First-principles data

When ThCo2Sn2 in P4/nmm is calculated with DFT (r2SCAN), the mean Bader charge (Th) is 1.75 e, the mean Bader charge (Co) is -0.56 e and the mean Bader charge (Sn) is -0.31 e.

When ScMoNi$_6$ in Pmm2, #25 is calculated with DFT (r2SCAN), the mean Bader charge (Sc) is 1.52 e, the mean Bader charge (Mo) is 0.72 e and the mean Bader charge (Ni) is -0.37 e.

When Li$_4$ThSe$_4$ in C2/m, #12 is calculated with DFT (r2SCAN), the mean Bader charge (Li) is 0.89 e, the mean Bader charge (Th) is 2.22 e and the mean Bader charge (Se) is -1.45 e.

We ran DFT (r2SCAN) on BaCaLa$_2$In$_4$ in R$\bar{3}$m, #166 and found that its mean Bader charge (Ba) is 1.07 e, its mean Bader charge (Ca) is 1.33 e, its mean Bader charge (La) is 1.24 e and its mean Bader charge (In) is -1.22 e.

We ran DFT (r2SCAN) on FeZn$_3$ in Pm$\bar{3}$m, #221 and found that its mean Bader charge (Fe) is 0.11 e and its mean Bader charge (Zn) is -0.04 e.

When Au2InSb in R-3m is calculated with DFT (r2SCAN), the mean Bader charge (Au) is -0.67 e, the mean Bader charge (In) is 0.78 e and the mean Bader charge (Sb) is 0.56 e.

We ran r²SCAN+rVV10 on UDy<sub>3</sub>Rb<sub>3</sub>S<sub>8</sub> in R-3m and found that its mean Bader charge (Rb) is 0.82 e, its mean Bader charge (Dy) is 1.96 e, its mean Bader charge (U) is 2.13 e and its mean Bader charge (S) is -1.31 e.

We ran DFT (r2SCAN) on Ca5Ni6Ge6 in Im-3m and found that its mean Bader charge (Ca) is 1.36 e, its mean Bader charge (Ni) is -0.39 e and its mean Bader charge (Ge) is -0.74 e.

When Zr$_3$Ni$_4$ in R$\bar{3}$, #148 is calculated with DFT (r2SCAN), the mean Bader charge (Zr) is 1.51 e and the mean Bader charge (Ni) is -1.13 e.

We ran r²SCAN+U on CuMg$_{30}$TiO$_{32}$ in P4/mmm, #123 and found that its mean Bader charge (Cu) is 0.66 e, its mean Bader charge (Mg) is 1.74 e, its mean Bader charge (Ti) is 1.97 e and its mean Bader charge (O) is -1.72 e.

When TiGeSi in Cmcm, #63 is calculated with DFT (r2SCAN), the mean Bader charge (Ti) is 1.28 e, the mean Bader charge (Ge) is -0.77 e and the mean Bader charge (Si) is -0.51 e.

When Sc$_4$ZrPd in P4/mmm, #123 is calculated with DFT (r2SCAN), the mean Bader charge (Sc) is 0.90 e, the mean Bader charge (Zr) is -1.23 e and the mean Bader charge (Pd) is -2.14 e.

We ran DFT (r2SCAN) on FeWN2 in P63/mmc and found that its mean Bader charge (Fe) is 1.23 e, its mean Bader charge (W) is 1.83 e and its mean Bader charge (N) is -1.53 e.

We ran r²SCAN+U+rVV10 on SrAgMnCl$_6$ in P$\bar{3}$1c, #163 and found that its mean Bader charge (Ag) is 0.79 e, its mean Bader charge (Sr) is 1.63 e, its mean Bader charge (Mn) is 1.53 e and its mean Bader charge (Cl) is -0.66 e.

When Mg$_4$Ag$_3$In$_2$ in C2/m, #12 is calculated with DFT (r2SCAN), the mean Bader charge (Mg) is 1.51 e, the mean Bader charge (Ag) is -1.23 e and the mean Bader charge (In) is -1.16 e.

We ran DFT (r2SCAN) on MnRhTiSe$_4$ in Cm, #8 and found that its mean Bader charge (Mn) is 1.14 e, its mean Bader charge (Rh) is 0.24 e, its mean Bader charge (Ti) is 1.64 e and its mean Bader charge (Se) is -0.75 e.